Calculated properties

formula	symmetry	system	method	remark	surface energy γ [J/m²]
CsCaP	P63/mmc	(0001) surface	r²SCAN+rVV10	-	0.3
SrAgSn	Pnma	(010) surface	GGA-PBE	-	0.6
SmSI-type hafnium nitride chloride(0001)	-	-	r²SCAN+D4	-	0.1
LaNi₂Si₂(001)	I4/mmm	spin-paired calculation	r²SCAN+rVV10	-	1.8
lead(II) bromide (PbBr₂)	P3̄m1	(0001)-oriented surface	r²SCAN+rVV10	-	0.1
BaInGeH(101̄1)	P3̄m1	-	r²SCAN+rVV10	perhaps lowered by a distortion	0.9
Cs₂Cd₂O₃(001)	P2₁/m	-	r²SCAN+rVV10	-	0.3
Y8N7	Fm-3m	(100) surface	r²SCAN+rVV10	-	1.3
titanium diantimonide (TiSb₂)	I4/mcm	(211)-oriented surface	GGA-PBE	-	0.9
Sr₂CuO₂I(001)	Pmmn	-	r²SCAN+rVV10	-	0.2
Lu₂Os(110)	I4/mcm	differently terminated	GGA-PBE	-	1.3
Ru₂TiSi(311)	Fm3̄m	-	r²SCAN	-	3.1